Simulation summary

formula  symmetry  system  method  remark  effective mass of electrons [mₑ]
SnSO5  Pnma  at the lattice parameters of TiSO5  PBE  -  0.52
ordered YTa0.5Nb0.5O4  Pnc2  -  LDA  -  1.06
Li2NbBiO6  R3  -  PBE  -  0.66
ordered Mg0.4Zn0.6O  R-3m  external pressure of 6 GPa  PBE  -  0.26
ZrSSe  -  sheet, +3% biaxial strain in its plane  GFN1-xTB (tight binding)  -  1.27
InAlO3 (indium aluminum oxide)  C2/m  -  PBE  -  0.28
CuGaSiO4  Cc  -  r2SCAN  -  1.06
BN  P-6m2  +1.5% (0001) biaxial strain  vdW-DF  doubtful  0.80